First-principles data

Within r²SCAN, Sr2Au3Zn4Ga [P-4m2] is found to have an Au 5d electron count per atom (filled states) of 9.8, a mean energy of the filled gold 5d states measured from the Fermi level of -4.89 eV, a Zn 3d electron count per atom (filled states) of 10, a mean energy of the filled zinc 3d states measured from the Fermi level of -7.52 eV, a Ga 4s electron count per atom (filled states) of 1.6 and a mean energy of the filled gallium 4s states measured from the Fermi level of -6.08 eV.
Within r2SCAN+rVV10, Ta2NbMoS8 [Pmm2] is found to have a Ta 5d electron count per atom (filled states) of 3.8, a Nb 4d electron count per atom (filled states) of 4.0, a Mo 4d electron count per atom (filled states) of 5.1, a mean energy of the filled molybdenum 4d states measured from the Fermi level of -2.89 eV, a S 3p electron count per atom (filled states) of 4.4 and a mean energy of the filled sulfur 3p states measured from the Fermi level of -3.13 eV.
Within r²SCAN, Ni8SbAs2 [C2/m] is found to have a Ni 3d electron count per atom (filled states) of 8.9, a mean energy of the filled nickel 3d states measured from the Fermi level of -1.93 eV, a Sb 5s electron count per atom (filled states) of 1.6, a mean energy of the filled antimony 5s states measured from the Fermi level of -11.06 eV, a Sb 5p electron count per atom (filled states) of 3.6 and a mean energy of the filled antimony 5p states measured from the Fermi level of -5.09 eV.
ZnIn4Ga [I422] was studied in r²SCAN, where its Zn 3d electron count per atom (filled states) equals 10, its mean energy of the filled zinc 3d states measured from the Fermi level equals -7.77 eV, its In 5s electron count per atom (filled states) equals 1.3, its mean energy of the filled indium 5s states measured from the Fermi level equals -4.57 eV, its In 5p electron count per atom (filled states) equals 1.8 and its mean energy of the filled indium 5p states measured from the Fermi level equals -3.70 eV.
Within r²SCAN, Ta2Co3Ir3 [Pmmm] is found to have a Ta 5d electron count per atom (filled states) of 4.0, a mean energy of the filled tantalum 5d states measured from the Fermi level of -3.52 eV, a Co 3d electron count per atom (filled states) of 7.8, a mean energy of the filled cobalt 3d states measured from the Fermi level of -2.01 eV, an Ir 5d electron count per atom (filled states) of 7.9 and a mean energy of the filled iridium 5d states measured from the Fermi level of -3.52 eV.
Ta7Fe3B8 [P6/mmm] was studied in r²SCAN, where its Ta 5d electron count per atom (filled states) equals 4.0, its mean energy of the filled tantalum 5d states measured from the Fermi level equals -3.63 eV, its Fe 3d electron count per atom (filled states) equals 6.7, its mean energy of the filled iron 3d states measured from the Fermi level equals -2.62 eV, its B 2p electron count per atom (filled states) equals 2.6 and its mean energy of the filled boron 2p states measured from the Fermi level equals -4.71 eV.
Sr2PdBr [P21/m] was studied in r2SCAN+rVV10, where its Pd 4d electron count per atom (filled states) equals 9.7, its mean energy of the filled palladium 4d states measured from the Fermi level equals -2.99 eV, its Br 4p electron count per atom (filled states) equals 5.8 and its mean energy of the filled bromine 4p states measured from the Fermi level equals -6.06 eV.
Within r²SCAN, Sc6SbP2S3 [C2/m] is found to have a P 3p electron count per atom (filled states) of 4.1, a mean energy of the filled phosphorus 3p states measured from the Fermi level of -3.55 eV, a S 3p electron count per atom (filled states) of 4.8 and a mean energy of the filled sulfur 3p states measured from the Fermi level of -5.23 eV.
Within r²SCAN, Sc2HfP [Cmcm] is found to have a Sc 3d electron count per atom (filled states) of 1.9, a mean energy of the filled scandium 3d states measured from the Fermi level of -1.45 eV, a Hf 5d electron count per atom (filled states) of 3.1, a mean energy of the filled hafnium 5d states measured from the Fermi level of -1.47 eV, a P 3p electron count per atom (filled states) of 3.9 and a mean energy of the filled phosphorus 3p states measured from the Fermi level of -3.86 eV.
Rh2CrSn [P4/mmm] was studied in r²SCAN, where its Rh 4d electron count per atom (filled states) equals 8.5, its mean energy of the filled rhodium 4d states measured from the Fermi level equals -2.75 eV, its Cr 3d electron count per atom (filled states) equals 4.8, its mean energy of the filled chromium 3d states measured from the Fermi level equals -1.98 eV, its Sn 5s electron count per atom (filled states) equals 1.3 and its mean energy of the filled tin 5s states measured from the Fermi level equals -8.69 eV.
YbFe5P3 [Pnma] was studied in r²SCAN, where its Yb 5d electron count per atom (filled states) equals 2.5, its Yb 4f electron count per atom (filled states) equals 13.6, its mean energy of the filled ytterbium 4f states measured from the Fermi level equals -0.48 eV, its Fe 3d electron count per atom (filled states) equals 6.7, its mean energy of the filled iron 3d states measured from the Fermi level equals -3.00 eV and its P 3p electron count per atom (filled states) equals 3.9.
Sc3MgC [Pmmm] was studied in r²SCAN, where its Sc 3d electron count per atom (filled states) equals 1.8, its mean energy of the filled scandium 3d states measured from the Fermi level equals -1.53 eV, its C 2p electron count per atom (filled states) equals 3.5 and its mean energy of the filled carbon 2p states measured from the Fermi level equals -2.59 eV.
Within r2SCAN+rVV10, Na2Ag2CaCl6 [C2/m] is found to have an Ag 4d electron count per atom (filled states) of 9.9, a band center ε_4d − E_VBM of occupied Ag states of -1.47 eV, a Cl 3p electron count per atom (filled states) of 5.7 and a band center ε_3p − E_VBM of occupied Cl states of -2.44 eV.
Ba2PdAu3In4 [P-4m2] was studied in r²SCAN, where its In 5s electron count per atom (filled states) equals 1.4, its mean energy of the filled indium 5s states measured from the Fermi level equals -5.42 eV, its In 5p electron count per atom (filled states) equals 2.3 and its mean energy of the filled indium 5p states measured from the Fermi level equals -2.62 eV.
NiMnTe4 [P2/m] was studied in r2SCAN+rVV10, where its Te 5p electron count per atom (filled states) equals 4.3 and its mean energy of the filled tellurium 5p states measured from the Fermi level equals -3.27 eV.
Ni8In2Sb [C2/m] was studied in r²SCAN, where its Ni 3d electron count per atom (filled states) equals 8.9, its mean energy of the filled nickel 3d states measured from the Fermi level equals -1.72 eV, its In 5s electron count per atom (filled states) equals 1.2, its mean energy of the filled indium 5s states measured from the Fermi level equals -6.87 eV, its In 5p electron count per atom (filled states) equals 2.5 and its mean energy of the filled indium 5p states measured from the Fermi level equals -4.05 eV.
Zr5Si2Sb2 [Cmce] was studied in r²SCAN, where its Sb 5p electron count per atom (filled states) equals 3.6 and its mean energy of the filled antimony 5p states measured from the Fermi level equals -3.37 eV.
Sr2Mg6In3 [P-62m] was studied in r²SCAN, where its In 5s electron count per atom (filled states) equals 1.7, its mean energy of the filled indium 5s states measured from the Fermi level equals -5.41 eV, its In 5p electron count per atom (filled states) equals 3.5 and its mean energy of the filled indium 5p states measured from the Fermi level equals -1.54 eV.
Within r2SCAN+rVV10, RbAsS3 [P21] is found to have a Rb 4p electron count per atom (filled states) of 6.0, a band center ε_4p − E_VBM of occupied Rb states of -10.27 eV, an As 4s electron count per atom (filled states) of 1.7, a band center ε_4s − E_VBM of occupied As states of -10.27 eV, an As 4p electron count per atom (filled states) of 2.9 and a S 3p electron count per atom (filled states) of 4.5.
Ta2Te2Se [C2/m] was studied in r2SCAN+rVV10, where its Se 4p electron count per atom (filled states) equals 4.4 and its mean energy of the filled selenium 4p states measured from the Fermi level equals -3.57 eV.
Within r2SCAN+rVV10, NbTe4Br [C2/c] is found to have a Nb 4d electron count per atom (filled states) of 4.4, a Te 5s electron count per atom (filled states) of 1.9, a band center ε_5s − E_VBM of occupied Te states of -10.95 eV, a Te 5p electron count per atom (filled states) of 4.0, a band center ε_5p − E_VBM of occupied Te states of -2.72 eV and a Br 4p electron count per atom (filled states) of 5.4.
CaLaPd4Si4 [P4/mmm] was studied in r²SCAN, where its Si 3p electron count per atom (filled states) equals 3.0 and its mean energy of the filled silicon 3p states measured from the Fermi level equals -3.39 eV.
DyAgGe [P-62m] was studied in r²SCAN, where its Ge 4p electron count per atom (filled states) equals 3.3 and its mean energy of the filled germanium 4p states measured from the Fermi level equals -2.61 eV.
C18H28CoF6O6 [P-1] was studied in r2SCAN+rVV10, where its O 2p electron count per atom (filled states) equals 4.6, its band center ε_2p − E_VBM of occupied O states equals -5.28 eV, its F 2p electron count per atom (filled states) equals 5.0 and its band center ε_2p − E_VBM of occupied F states equals -7.46 eV.
La2Ag6Zn3 [P-62m] was studied in r²SCAN, where its La 5d electron count per atom (filled states) equals 2.5, its mean energy of the filled lanthanum 5d states measured from the Fermi level equals -1.99 eV, its La 4f electron count per atom (filled states) equals 0.1, its mean energy of the filled lanthanum 4f states measured from the Fermi level equals -1.75 eV, its Ag 4d electron count per atom (filled states) equals 9.8 and its mean energy of the filled silver 4d states measured from the Fermi level equals -4.97 eV.
Within r2SCAN+rVV10, K2TbYTe4 [P2/m] is found to have a K 3p electron count per atom (filled states) of 6.0, a band center ε_3p − E_VBM of occupied K states of -13.79 eV, a Tb 5d electron count per atom (filled states) of 1.8, an Y 4d electron count per atom (filled states) of 1.8, a Te 5s electron count per atom (filled states) of 1.7 and a band center ε_5s − E_VBM of occupied Te states of -10.14 eV.
Ba2PdCuBi2 [P-6m2] was studied in r2SCAN+rVV10, where its Ba 5p electron count per atom (filled states) equals 6.0, its mean energy of the filled barium 5p states measured from the Fermi level equals -13.48 eV, its Pd 4d electron count per atom (filled states) equals 9.5, its mean energy of the filled palladium 4d states measured from the Fermi level equals -2.37 eV, its Cu 3d electron count per atom (filled states) equals 9.8 and its mean energy of the filled copper 3d states measured from the Fermi level equals -2.47 eV.
Within r2SCAN+rVV10, MgCPH6Cl3 [P1] is found to have a C 2p electron count per atom (filled states) of 3.6, a P 3p electron count per atom (filled states) of 2.9, a H 1s electron count per atom (filled states) of 0.7, a band center ε_1s − E_VBM of occupied H states of -4.91 eV, a Cl 3p electron count per atom (filled states) of 5.8 and a band center ε_3p − E_VBM of occupied Cl states of -1.05 eV.
Mn2SnTe4 [Pnma] was studied in r2SCAN+rVV10, where its Mn 3d electron count per atom (filled states) equals 5.4, its mean energy of the filled manganese 3d states measured from the Fermi level equals -3.61 eV, its Sn 5s electron count per atom (filled states) equals 1.4, its mean energy of the filled tin 5s states measured from the Fermi level equals -8.59 eV, its Sn 5p electron count per atom (filled states) equals 2.3 and its Te 5s electron count per atom (filled states) equals 1.8.
Within r²SCAN, RhSbO4 [Cmmm] is found to have an O 2p electron count per atom (filled states) of 5.0 and a mean energy of the filled oxygen 2p states measured from the Fermi level of -4.96 eV.
Within r²SCAN, Ca3Pd2Au9 [Immm] is found to have a Pd 4d electron count per atom (filled states) of 9.5, a mean energy of the filled palladium 4d states measured from the Fermi level of -2.45 eV, an Au 5d electron count per atom (filled states) of 9.8 and a mean energy of the filled gold 5d states measured from the Fermi level of -4.35 eV.
Within r²SCAN, Y2O2Se [P-3m1] is found to have an Y 4d electron count per atom (filled states) of 1.4, a band center ε_4d − E_VBM of occupied Y states of -3.43 eV, an O 2p electron count per atom (filled states) of 4.9, a band center ε_2p − E_VBM of occupied O states of -3.36 eV, a Se 4p electron count per atom (filled states) of 4.8 and a band center ε_4p − E_VBM of occupied Se states of -1.84 eV.